Calculated properties

## monoclinic BiNb2S6 (C2/m, monoclinic)
r²SCAN results
electronic density of states near the Fermi level (within about 0.2 eV): 0.138 states/eV per atom

## β-Mo2N, +1.2% shear deformation between [110] and [001]
r²SCAN results
electronic density of states near the Fermi level (within about 0.2 eV): 0.666 states/eV per atom
strain-induced change in total energy: 0.261 meV per atom
shear stress σs: 0.633 GPa

## tetragonal BaFPRu (P4/nmm, tetragonal), +2% strain applied along the [100] axis
GGA-PBEsol results
electronic density of states near the Fermi level (within about 0.2 eV): 0.310 states/eV per atom
strain-induced change in total energy: 2.817 meV per atom
uniaxial stress (tension positive): 2.334 GPa

## ZrMoSi (I4/mmm)
AM05 results
electronic density of states near the Fermi level (within about 0.2 eV): 0.565 states/eV per atom

## orthorhombic Ag4MgTi (Cmmm, orthorhombic), -1.5% strain applied along the [100] axis
SCAN+rVV10 results
electronic density of states near the Fermi level (within about 0.2 eV): 0.404 states/eV per atom

## tetragonal BiTiZr (P4/nmm, tetragonal), at the lattice parameters of ScZrBi
PBEsol+U results
electronic density of states near the Fermi level (within about 0.2 eV): 1.476 states/eV per atom

## Co4RuNi (P-6m2)
r2SCAN+SOC results
electronic density of states near the Fermi level (within about 0.2 eV): 0.777 states/eV per atom
maximum spin magnetic moment on a single atom: 1.893 Bohr magnetons
largest absolute orbital contribution to an atom's magnetic moment: 0.079 Bohr magnetons

## tetragonal Pd4TaW (P4/mmm, tetragonal)
AM05 results
electronic density of states near the Fermi level (within about 0.2 eV): 0.747 states/eV per atom

## Hf3AuN (Pm-3m)
OFR2 results
electronic density of states near the Fermi level (within about 0.2 eV): 0.517 states/eV per atom

## tetragonal MoNb2Ru (P4/mmm, tetragonal)
WC results
electronic density of states near the Fermi level (within about 0.2 eV): 0.504 states/eV per atom
mean Fermi velocity ⟨vF⟩: 3.669 10⁵ m/s

## monoclinic MoS6SnTa (Cm, monoclinic)
LDA results
electronic density of states near the Fermi level (within about 0.2 eV): 0.373 states/eV per atom

## tetragonal FeHfRuTi (P4mm, tetragonal)
r²SCAN results
electronic density of states near the Fermi level (within about 0.2 eV): 0.242 states/eV per atom

## rhombohedral Al4GaZn3 (R-3m, rhombohedral), +2.4% shear deformation between [1-100] and [11-20]
optB88-vdW results
electronic density of states near the Fermi level (within about 0.2 eV): 0.338 states/eV per atom
strain-induced change in total energy: 0.833 meV per atom
shear stress σs: 0.551 GPa

## tetragonal AuGa2LaPt (P4/nmm, tetragonal)
HSE results
electronic density of states near the Fermi level (within about 0.2 eV): 0.444 states/eV per atom

## Ca4CuO5 (I4/m), on the lattice of Ca4AgO5
LDA results
electronic density of states near the Fermi level (within about 0.2 eV): 0.643 states/eV per atom
maximum spin magnetic moment on a single atom: 0.000 Bohr magnetons

## orthorhombic Co5Mo (Cmmm, orthorhombic), (100) biaxial strain, ε = -3%
BEEF-vdW results
electronic density of states near the Fermi level (within about 0.2 eV): 1.155 states/eV per atom
spin polarization around the Fermi energy: -38.69 %
maximum spin magnetic moment on a single atom: 1.363 Bohr magnetons

## orthorhombic CuNiRu (Imm2, orthorhombic)
WC results
electronic density of states near the Fermi level (within about 0.2 eV): 1.522 states/eV per atom
mean Fermi velocity ⟨vF⟩: 2.055 10⁵ m/s

## Mg4As2N (I4/mmm)
HSE03 results
electronic density of states near the Fermi level (within about 0.2 eV): 0.411 states/eV per atom

## SrZn2Au2Al2 (R-3m)
rev-vdW-DF2 results
electronic density of states near the Fermi level (within about 0.2 eV): 0.432 states/eV per atom

## rhombohedral Ga4Pd2Sc (R-3m, rhombohedral), +2% strain applied along the [11-20] axis
TASK results
electronic density of states near the Fermi level (within about 0.2 eV): 0.291 states/eV per atom

## trigonal AgCu5Ru2 (P3m1, trigonal), -1.5% strain applied along the [0001] axis
GGA-PBEsol results
electronic density of states near the Fermi level (within about 0.2 eV): 0.808 states/eV per atom
strain-induced change in total energy: 2.278 meV per atom
uniaxial stress (tension positive): -3.729 GPa

## rhombohedral IrS2 (R-3m, rhombohedral)
MN12-L results
remark: doubtful: the average over energy may be far from the value at the Fermi level itself, and can even change the other way
electronic density of states near the Fermi level (within about 0.2 eV): 0.847 states/eV per atom

## Sn3P4 (P-43m), on the lattice of Ge3P4
revTPSS results
electronic density of states near the Fermi level (within about 0.2 eV): 0.057 states/eV per atom

## rhombohedral Co5Ni2Pd (R3m, rhombohedral), at 5 gigapascals
GGA-PBEsol results
electronic density of states near the Fermi level (within about 0.2 eV): 1.175 states/eV per atom
spin polarization around the Fermi energy: -71.95 %
maximum spin magnetic moment on a single atom: 1.755 Bohr magnetons

## Co8Ni (I4/mmm)
TM results
electronic density of states near the Fermi level (within about 0.2 eV): 1.097 states/eV per atom
spin polarization around the Fermi energy: -73.05 %
maximum spin magnetic moment on a single atom: 1.755 Bohr magnetons

## orthorhombic Ta2Zn (Fmmm, orthorhombic), ε = +2% along [010], all other strain components zero
r²SCAN results
electronic density of states near the Fermi level (within about 0.2 eV): 0.698 states/eV per atom
mean Fermi velocity ⟨vF⟩: 4.593 10⁵ m/s
strain-induced change in total energy: 5.749 meV per atom
uniaxial stress (tension positive): 5.328 GPa

## tetragonal Ag5Au2 (I4/mmm, tetragonal), (100) biaxial strain, ε = +1%
GGA-PBEsol results
remark: doubtful: the k-mesh, or the interpolation on it, may be too coarse
electronic density of states near the Fermi level (within about 0.2 eV): 0.240 states/eV per atom

## orthorhombic ordered Bi2SSe0.5Te1.5 (Imm2, orthorhombic)
GGA-PBEsol results
electronic density of states near the Fermi level (within about 0.2 eV): 0.425 states/eV per atom

## orthorhombic GaHfSb2Zr5 (Amm2, orthorhombic), (001) biaxial strain, ε = -1%
GGA-PBEsol results
electronic density of states near the Fermi level (within about 0.2 eV): 0.337 states/eV per atom
strain-induced change in total energy: 2.919 meV per atom
mean biaxial stress (tension positive): -2.216 GPa

## Tm2O2Se (P-3m1), on the lattice of Tm2O2S
GGA-PBEsol results
electronic density of states near the Fermi level (within about 0.2 eV): 2.929 states/eV per atom
spin polarization around the Fermi energy: -95.58 %
maximum spin magnetic moment on a single atom: 1.744 Bohr magnetons

## monoclinic CrP8V (C2, monoclinic)
HSE results
remark: doubtful: a missing or small moment may come from starting with too little spin, or none
electronic density of states near the Fermi level (within about 0.2 eV): 0.245 states/eV per atom

## LiTiPb2O6 (R3), +3% uniaxial strain along [1-100]
r²SCAN results
electronic density of states near the Fermi level (within about 0.2 eV): 0.275 states/eV per atom
strain-induced change in total energy: 4.859 meV per atom
uniaxial stress (tension positive): 4.262 GPa